Simulation summary

We ran r2SCAN on MnPt5In (P4/mmm) and found that its volume is 17.0 Å³ per atom.
When the Ru_Ga defect in ordered In0.25Ga0.75N (Cm) is calculated with the study of a defect (r2SCAN, against HSE06's band edges, with one trapped carrier's self-interaction removed), the defect formation energy E_f (E_F at midgap, most favorable chemical potentials) is 3.14 eV and the formation energy of the defect on its preferred site (Fermi level at midgap, most favourable chemical potentials) is 3.14 eV.
When HoMnAl (Imma) is calculated with r2SCAN, the mass per unit volume is 6.96 g/cm^3, the ΔE vs. competing phases is -17 meV per atom and the N(E_F) is 0.79 per eV per atom.
When Ca2Pd2Ge (Fdd2) is calculated with r2SCAN, the volume is 21.4 Å³ per atom.
We ran HSE06 on praseodymium stannate pyrochlore (remark: 4f levels left out) and found that its computed E_g (direct) is 4.39 eV.
When K8SrPb3Cl16 (C2/m) is calculated with r2SCAN, the ε_elec from r2SCAN is 2.77.
We ran r2SCAN on La12Ni23Rh36Cu (P-6m2) and found that its mass per unit volume is 9.78 g/cm^3, its ΔE vs. competing phases is 6 meV per atom, its crystal binding energy relative to isolated atoms is 5.28 eV per atom and its N(E_F) is 0.91 per eV per atom.
When Ni8Pd3As4 (Fm-3m) is calculated with PBEsol, the formation enthalpy is -0.33 eV per atom.
When the (210) facet of dihafnium nitride (Hf2N) (P42/mnm) is calculated with PBEsol, the surface energy per unit area is 2.30 J m⁻².
We ran HSE06 on BaSr4Au2O8 (I4/mmm) and found that its computed E_g (direct) is 3.01 eV and its computed energy gap including spin-orbit interaction is 2.96 eV.
When ordered ZnTe0.5S0.5 (I-42d) is calculated with HSE06, the computed E_g (direct) is 2.57 eV and the computed energy gap including spin-orbit interaction is 2.43 eV. When ZnTe0.5S0.5 (alloy) is measured, the band gap is 2.36 eV.
We ran an optimally tuned hybrid (PBE-based) on BaCa2O3 (P-3m1) and found that its tuned short-range exact-exchange admixture is 28.0 % and its second central moment of the Wannier function used in the tuning procedure is 1.18 Å².
When Sc2Rh3Au3 (Pmmm) is calculated with r2SCAN, the specific surface energy of the easiest face in its most favourable termination is 1.12 J m⁻² and the work function Φ for the most stable facet and termination is 4.50 eV.
We ran r2SCAN on the (01-12) facet of corundum-type titanium sesquioxide and found that its meta-GGA (r2SCAN) adsorption energy for *H is 0.043 eV.
We ran r2SCAN+U on La4Ti5Si4O22 (C2/m) and found that its computed E_g (direct) is 0.57 eV.
When LiMg (Imma) is calculated with r2SCAN+rVV10, the mass per unit volume is 1.28 g/cm^3, the ΔE vs. competing phases is -5 meV per atom, the crystal binding energy relative to isolated atoms is 1.77 eV per atom and the N(E_F) is 0.40 per eV per atom.